Calculated properties

DFT (LDA) gives Pb3TiZr2O9 (space group Cmmm, orthorhombic) (at 12 GPa) (remark: doubtful: the result may have an error that comes from the set-up or the analysis) an electron effective mass of 0.37 mₑ.
LAK predicts that a sheet of Sn3SSe5 has an electron effective mass of 0.35 mₑ.
DFT (PBEsol) gives quartz-type beryllium fluoride (space group P3121, trigonal) (+2.25% shear strain between [11-20] and [0001]) an electron effective mass of 0.67 mₑ.
PBE+D3(BJ) gives demicheleite-(Br) (BiSBr) (space group Pnma) (+1.2% uniaxial strain along [001]) an electron effective mass of 0.39 mₑ.
DFT (PBE) gives Sn2SiGeO8 (space group Immm) an electron effective mass of 0.21 mₑ.
r²SCAN+rVV10 predicts that ordered ScIn0.5Ga0.5S3 (space group Cm, monoclinic) (+2% biaxial strain in the (001) plane, other dimensions held) has an electron effective mass of 0.81 mₑ.
r²SCAN+rVV10 gives SnSc2Te4 (space group R-3m, rhombohedral) (remark: doubtful) an electron effective mass of 1.07 mₑ.
DFT (PBEsol) gives Pb2HfTiO6 (space group Amm2) (remark: doubtful) an electron effective mass of 0.77 mₑ.
DFT (PBE) gives ordered Ta0.25Nb0.75N (space group C2, monoclinic) (remark: doubtful) an electron effective mass of 0.49 mₑ.
DFT (PBE) gives ScGaMgO4 (space group R3m, rhombohedral) (+4.5% biaxial strain in the (10-10) plane) an electron effective mass of 0.39 mₑ.
Experimentally, unstrained RbCl (Fm-3m) has an electron mass of 1 m_e (polaron mass, low magnetic field, approximate, cyclotron resonance). DFT (PBEsol) predicts that RbCl (space group Pm-3m) (+1% biaxial strain in the (110) plane, other dimensions held) has an electron effective mass of 0.36 mₑ.
DFT (PBEsol) predicts that ordered ZnSn0.5Ge0.5O3 (space group R3, rhombohedral) has an electron effective mass of 0.19 mₑ.
GFN1-xTB (tight binding) predicts that 2H-tungsten diselenide (+3% shear strain between [1-100] and [0001]) (remark: doubtful) has an electron effective mass of 0.55 mₑ.
GLLB-SC predicts that Hf2SiN4 (space group R3m, rhombohedral) has an electron effective mass of 0.28 mₑ.
DFT (PBE) predicts that ordered Al0.75Ga0.25N (space group P3m1, trigonal) (+3% shear strain between [1-100] and [0001]) has an electron effective mass of 0.27 mₑ.
DFT (PBEsol) gives BeCd2HgS4 (space group Pm, monoclinic) an electron effective mass of 0.13 mₑ.
DFT (r2SCAN) predicts that β-Zr2N2S (+2.25% shear strain between [1-100] and [11-20]) has an electron effective mass of 0.43 mₑ.
DFT (PBEsol) gives Li2TaNbO6 (space group C2) (+2.4% uniaxial strain along [010]) an electron effective mass of 2.10 mₑ.
r²SCAN+D3(BJ) gives Mg6ZnS7 (space group R-3m) (+2% uniaxial strain along [0001], other dimensions held) an electron effective mass of 0.44 mₑ.
DFT (PBEsol) gives ordered Sn0.25Ge0.25Si0.5O2 (space group Cmm2, orthorhombic) (-2% biaxial strain in the (001) plane) an electron effective mass of 0.33 mₑ.
rev-vdW-DF2 predicts that Al8Te2Se3S3 (space group Cm) has an electron effective mass of 0.45 mₑ.
DFT (PBE) predicts that ordered Ga0.75Al0.25P0.25As0.75 (space group Cm, monoclinic) has an electron effective mass of 0.06 mₑ.
PBE+D3(BJ) predicts that ordered W0.75Mo0.25Se2 (space group P-6m2, hexagonal) (at 4 GPa) has an electron effective mass of 0.43 mₑ.
vdW-DF2 gives GaAlN2 (space group P3m1) (-3% biaxial strain in the (0001) plane) an electron effective mass of 0.27 mₑ.
DFT (LDA) predicts that silver nitrite (AgNO2) (space group Imm2, orthorhombic) (+2.4% uniaxial strain along [100]) has an electron effective mass of 1.45 mₑ.
DFT (PBEsol) predicts that tetragonal PbTiO3 (space group P4mm) (remark: doubtful) has an electron effective mass of 0.77 mₑ.
PBEsol+D3(BJ) predicts that CdZnAsI (space group P3m1, trigonal) has an electron effective mass of 0.09 mₑ.
DFT (PBEsol) gives ordered Sn0.25Si0.75C (space group P-43m, cubic) an electron effective mass of 0.60 mₑ.
DFT (LDA) gives Na2BiAsSnS6 (space group P3) an electron effective mass of 0.47 mₑ.
Experimentally, SiO2 (amorphous) has an electron mass of 0.5 m_e (film, tunnelling effective mass, thermally grown thin oxide, Fowler-Nordheim tunnelling). DFT (PBE) predicts that silica (SiO2) (space group C2/c, monoclinic) (+3% uniaxial strain along [001], other dimensions held) has an electron effective mass of 0.56 mₑ.
GLLB-SC predicts that TiSi2O6 (space group C2, monoclinic) (+1.6% uniaxial strain along [010]) (remark: doubtful) has an electron effective mass of 5.70 mₑ.
rSCAN predicts that PbGeSi4N8 (space group R3m, rhombohedral) has an electron effective mass of 0.33 mₑ.